Calculated properties

[HSE06 on r²SCAN+rVV10 geometries] antipolar orthorhombic ZrO2 (space group Pbca) in which lanthanum and silicon substitute for 12.5% and 6.25% of the cations, respectively, and 3.12% of the oxygen sites are left empty to compensate, relaxed lattice parameters and positions (zero stress), one Zr26La4Si2O62 SQS, no configurational averaging (remark: not checked against measurements): calculated energy band gap (counting any defect levels) = 5.20 eV
[r²SCAN+rVV10] amorphous HfO2 with 6.7 OH per nm², reaction C5H9O2* + H* → tBuCOOH at a full inhibitor layer of pivalic acid (bound by tBuCOOH + OH* → C5H9O2* + H2O; 3.3 per nm²), 1.19 nm² cell (remark: this method missed its lab check on layers' densities and losses; one patch of a glass that a learned potential made): reaction energy with products at infinite separation = 2.52 eV
[HSE06 (partly with r²SCAN force constants) + T-matrix and Boltzmann transport] alpha-Al2O3, silicon atom occupying an oxygen lattice site, q = +4, Si relaxed off-site to a vacancy–interstitial-like geometry, no electron–phonon scattering, defect density 1e20 cm⁻³ (remark: the same calculation in r2SCAN missed its lab check on dopants that give free carriers; the defect's scattering is probably a little low): mode-averaged phonon-defect scattering rate at ν = 2 THz = 4.0 ns⁻¹, mode-averaged phonon-defect scattering rate at ν = 3 THz = 29 ns⁻¹, mode-averaged phonon-defect scattering rate at ν = 4 THz = 240 ns⁻¹, mode-averaged phonon-defect scattering rate at ν = 6 THz = 340 ns⁻¹, mode-averaged phonon-defect scattering rate at ν = 8 THz = 290 ns⁻¹, mode-averaged phonon-defect scattering rate at ν = 12 THz = 290 ns⁻¹
[CCSD(T)//ωB97X-D3(BJ)] dissociative electron ionisation of an isolated TaS2 molecule into TaS⁺, atomic sulfur and 2 outgoing electrons (remark: not checked against measurements; a ground state's spin is unsure): thermochemical reaction threshold ΔE(0 K) = 12.72 eV
[B2GP-PLYP-D3(BJ)//ωB97X-D3(BJ)] gas-phase dissociative ionization e⁻ + RuEt(CO) → RuEt + CO⁺ + 2 e⁻ (remark: not checked against measurements; a species has a lower, rearranged form): thermochemical reaction threshold ΔE(0 K) = 16.62 eV
[r²SCAN] amorphous In-Ga-Zn-O (In:Ga:Zn = 1:3:2), 14 non-hydroxyl O atoms (those within 4 Å of the defect) at interstitial H (charge -1; as a hydroxyl; nearest metals Zn at 2.5 Å, In at 2.7 Å, Ga at 2.8 Å, In at 2.8 Å and In at 3.0 Å) (remark: not checked against measurements; a learned potential made the glass; metals trap two of the electrons, and in HSE06 such forms are almost never as stable as charge +1; includes a lasting rearrangement of the glass; without the cell's charged background, about 0.2 eV higher per unit of positive charge): initial-state ⟨EB(defect) − EB(no defect)⟩ for the O 1s level of the same atoms = 0.00 eV
[r²SCAN+rVV10] organosilicate glass (SiCOH) with one methyl group to three Si (modelled as Si30C10O55H30), reaction Si-CH3 + NH3 → Si-NH2 + CH4 of one molecule with one Si-CH3 bond, at one 1.83 Å bond picked for a low transition state, with the attacked Si bonded to 3 O and 1 C, and the leaving C to 3 H and 1 Si at angles of 110°, 111° and 112° to the bond, at the transition state (remark: the glass is a bond-switching model): imag. freq. (rest of host fixed) = 1377 cm⁻¹, distance between the attacked Si and the leaving C = 2.30 Å, r(Si_attacked–N_molecule) = 1.81 Å, d(N_molecule–H_transferred) = 1.23 Å, r(leaving C···transferred H) = 1.47 Å
[GGA-PBEsol] hcp Ru in P63/mmc, complex of a substitutional zirconium dopant and the vacancy, most stable configuration on the diffusion path (remark: a rival form or path lies close; this method missed its lab check): trace of the relaxation volume tensor = 2.1 Å^3
[r²SCAN+rVV10] pristine Co(0001), tricarbonyl(trimethylenemethane)ruthenium adsorbed on a full inhibitor layer of acetylacetone (enol) (bound by Hacac → C5H7O2* + ½ H2; 2.7 per nm²), cell footprint 1.47 nm² (remark: not checked against measurements): adsorption energy of the intact molecule, negative when bound = -0.54 eV
[rev-vdW-DF2] CpH adsorbed on Ru/Si-terminated CsCl-type RuSi(110): adsorption-induced change in zero-point energy = 0.05 eV, adsorbate net charge from Bader charge analysis = -0.23 e, work function change upon adsorption at one adsorbate per 0.97 nm² = -0.89 eV, largest harmonic frequency of the adsorbed species = 3101 cm⁻¹
[LAK on r²SCAN geometries] amorphous InZnO_x (In/Zn = 1/5), In atom (bonded to 6 O; to 5 O without the defect; 3.56 Å from the defect) at an O vacancy holding two H (charge 0; as two H on metals; the missing O was bonded to 1 In and 3 Zn; nearest metals Zn at 2.0 Å, Zn at 2.1 Å, In at 2.4 Å, Zn at 2.6 Å and Zn at 2.6 Å) (remark: such values missed their lab check, which had only other elements; a learned potential made the glass): ¹¹⁵In nuclear quadrupole coupling constant (C_Q) = 220 MHz
[ωB97M-V//ωB97X-D3(BJ)] gaseous SiF4(thf), name: tetrafluoro(tetrahydrofuran)silicon (remark: not checked against measurements): vertical ionization energy = 10.90 eV, adiabatic ionization energy (AIE) with the cation as a loose complex of fragments = 9.34 eV
[PBE0-D3(BJ)//ωB97X-D3(BJ)] gas-phase ion-pair formation e⁻ + Ir(allyl) → Ir⁻ + allyl⁺ + e⁻ (remark: not checked against measurements; includes a large, rough spin-orbit shift): thermochemical reaction threshold ΔE(0 K) = 9.78 eV
[CCSD(T)//ωB97X-D3(BJ)] electron-impact fragmentation of SeS2 gas into the cation SeS⁺ and the atomic anion S⁻ (remark: not checked against measurements): thermochemical reaction threshold ΔE(0 K) = 9.33 eV
[r²SCAN on HSE06 geometries] alpha-quartz SiO2 in P3221, Be on Si's site, charge -1, spin 1/2, about C1 symmetry, nucleus: O with 2 Si at 1.62 Å, 2.66 Å from the atom with the most spin: ¹⁷O CQ = -5.30 MHz, net spin within the atom's Voronoi cell = 0.013 electrons
[RPBE//rev-vdW-DF2] the reaction SiHF3* → SiHF2* + F* on Si-terminated PtSi(011) (axes b < a < c) (remark: the reactant is unbound in this method, so this means little): barrier height from the adsorbed reactant to the transition state = 1.10 eV
[optB88-vdW//rev-vdW-DF2] reaction cyclo[CH(O)CHCHCHCH]* → (Cp)* + O* on Rh(111) precovered with 9.9 O per nm², 1.01 nm² of surface per periodic cell (remark: not checked against measurements; the layer rearranges into a higher form than its reference, and a lower one may exist; the search may have missed a lower arrangement of the layer): ΔE of reaction with adsorbates at infinite separation = -0.17 eV
[harmonic transition-state theory on r²SCAN+rVV10//rev-vdW-DF2] step NH* + O* → OH* + N* on the (111) facet of Mo (remark: the same calculation in rev-vdW-DF2 missed its lab check on barriers): log10 of the forward rate constant in site⁻¹ s⁻¹ at 200 °C and unit coverages = 7.6, log10 of the forward rate constant in site⁻¹ s⁻¹ at 300 °C and unit coverages = 8.5, log10 of the forward rate constant in site⁻¹ s⁻¹ at 400 °C and unit coverages = 9.2, log10 of the backward rate constant in site⁻¹ s⁻¹ at 300 °C and unit coverages = 10.1
[PBE0-D3(BJ)//ωB97X-D3(BJ)] electron-impact fragmentation of GeHF2Cl gas into the cation GeHFCl⁺ and the atomic anion F⁻ (remark: not checked against measurements): thermochemical reaction threshold ΔE(0 K) = 10.54 eV
[PBE0-D3(BJ)//ωB97X-D3(BJ)] dissociative electron ionisation of an isolated WFCl4 molecule into WFCl3⁺, atomic chlorine and 2 outgoing electrons (remark: not checked against measurements): thermochemical reaction threshold ΔE(0 K) = 11.25 eV
[HSE06 ΔSCF on r²SCAN+rVV10 geometries] hydroxylated monoclinic ZrO2(-111), with 4.5 bridging OH per nm², F atom (bonded to Zr of the surface; accepting an H bond from O; one of 2 alike) of reacted F2 (split into 2 × F (on Zr)), coverage 0.75 per nm² (remark: not checked against measurements; other products may be lower): F 1s core-level shift with respect to F bound to another F in gaseous F2 = -8.33 eV
[r²SCAN+rVV10] Hf0.5Zr0.5O2:Sc (6.25 cat%) in the monoclinic P21/c phase with compensating V_O on 1.56% of sites, epitaxially strained to the (001) plane of the polar phase at -3% biaxial strain, in its own lowest-energy orientation, single Hf15Zr15Sc2O63 SQS (remark: not checked against measurements): ΔE vs. polar Pca21 film = -28.6 meV per formula unit
[ωB97M-V/SMD//B3LYP-D4 with no outer waters] monocation [CrF2(H2O)4]⁺ in water solution, octahedral, spin multiplicity 4: highest occupied molecular orbital (HOMO) energy = -10.930 eV, LUMO level (possibly a diffuse orbital) = 0.231 eV, solvation energy from a continuum solvent model = -341.8 kJ mol⁻¹, dipole moment (origin at the center of mass) = 0.11 D
[r²SCAN+rVV10] pristine Cu(111), tetrakis(dimethylamido)hafnium adsorbed on a full inhibitor layer of methanethiol (bound by MeSH → CH3S* + ½ H2; 6.1 per nm²), cell footprint 1.48 nm² (remark: not checked against measurements): adsorption energy of the intact molecule, negative when bound = -0.67 eV
[ωB97M-V/SMD//B3LYP-D4] first intermediate species in the mechanism by which HF2⁻ splits the Si–O linkage of Si(OH)3–OSi(OH)3 (a molecular cluster model of SiO2) in water, 3 further explicit waters, etchant at 1 mol/L, associative path; at this point: adduct: Wiberg bond order between the central Si and the leaving O = 0.56, partial charge on the central Si from IAO population analysis = 1.91 e, leaving O atom charge (IAO) = -1.04 e, bond order (Wiberg) of the new Si–F linkage = 0.47
[r²SCAN ΔSCF] diamond cubic Si in Fd-3m, Pt on Si's site next to interstitial H, charge +1, atom: Si with 1 H at 1.75 Å, 3 Si at 2.32 to 2.37 Å and 1 Pt at 2.42 Å, 1.8 Å from the defect (remark: such values missed their lab check; one k-point can split like atoms by about 0.3 eV; the frozen core may make Si's shifts 10 to 20% too large; less sure, as charge may have moved towards the hole): EB(Si 2p) − EB(Si 2p, perfect crystal) = 0.68 eV, final-state term of the Si 2p CLS (referenced to the defect-free bulk) = -0.07 eV
[HSE06 ΔSCF on r²SCAN+rVV10 geometries] β-Si3N4(0001) with 6.0 NH2 and 6.0 NH per nm², C atom (bonded to 3 H and C; one of 3 alike) of intact adsorbed GaEt3, coverage 0.67 per nm² (remark: not checked against measurements): carbon 1s core-electron binding energy shift (ΔCEBE) relative to the C site bonded to 3 H and one C in gaseous Ga(C2H5)3 = -1.89 eV
[r²SCAN] amorphous In-Ga-Zn-O (In:Ga:Zn = 1:1:2), H atom (of a hydroxyl; nearest O at 1.002 and 1.61 Å; its O has Zn at 1.98 Å (which has 5 O), Zn at 2.05 Å (4 O), In at 2.33 Å (6 O)) at interstitial H (charge +1; as a hydroxyl; nearest metals Zn at 2.2 Å, Zn at 2.4 Å, Zn at 2.5 Å, Ga at 2.5 Å and In at 2.7 Å) (remark: such values missed their lab check, which had only other elements; a learned potential made the glass): C_Q(²H) = 0.186 MHz, quadrupole asymmetry parameter η = 0.03
[scalar-relativistic r²SCAN] an isolated pair of neutral Co and Ni atoms, lowest electronic state found: energy of the next electron configuration found above the lowest at 0.7 Å separation = 0.84 eV, energy of the next electron configuration found above the lowest at 0.9 Å separation = 0.51 eV, energy of the next electron configuration found above the lowest at 1 Å separation = 0.27 eV, energy of the next electron configuration found above the lowest at 1.1 Å separation = 0.54 eV, energy of the next electron configuration found above the lowest at 1.2 Å separation = 0.55 eV, energy of the next electron configuration found above the lowest at 1.3 Å separation = 0.50 eV
[rev-vdW-DF2] Al(CH3CH(CH2)CH3)F surface species on IrAl(110) whose outermost layer consists of Al and Ir atoms: adsorbate net charge from Bader charge analysis = 0.47 e, work function change upon adsorption at one adsorbate per 1.02 nm² = -0.22 eV, largest harmonic frequency of the adsorbed species = 3000 cm⁻¹
[r²SCAN] wurtzite GaN in P63mc, mercury atom occupying a gallium lattice site, most favourable atomic arrangement for each defect charge (remark: not checked against measurements): minimum principal component of the elastic dipole tensor for q = 0 (positive = expansive) = 8.0 eV, second-largest principal component of the elastic dipole tensor for charge state 0 (positive if the defect expands the lattice) = 13.1 eV, P1 in the 0 charge state (elastic dipole principal values ordered P1 ≥ P2 ≥ P3, positive for dilatation of the crystal) = 14.5 eV
[r²SCAN] GaAs (gallium arsenide) in F-43m, Mg_Ga at the As core of the 30° Shockley partial dislocation, Burgers vector 1/6⟨112⟩, line along ⟨110⟩, glide plane (111), core structure: glide set, with its core atoms paired along the line, one defect per 16.0 Å of line: shortest interatomic distance to Mg at the core in charge state -1 = 2.56 Å, net atomic charge of Mg at the dislocation core from Löwdin population analysis, charge state -1 = 1.43 e, core-centre distance of the minimum-energy site, charge -1 = 2.3 Å, percentage excess in Voronoi volume, in the pristine core, at its preferred site in charge state -1 = 8.0 %